Within rev-vdW-DF2, the band of the Si-H stretch of SiH3 bonded to Si (mixed with the symmetric Si-H stretch of SiH2 bonded to Ge and Si; 3 modes per cell) at the reacting site after the step Si2H6(g) → Si2H5* + H* (at neighbouring atoms of two dimers in one row (bare Si and bare Ge)) on clean (2 × 1) Si(001) surface (2.4 nm² cell) (remark: the product may have lower forms) is found to have a mean length of the stretching bonds of 1.499 Å.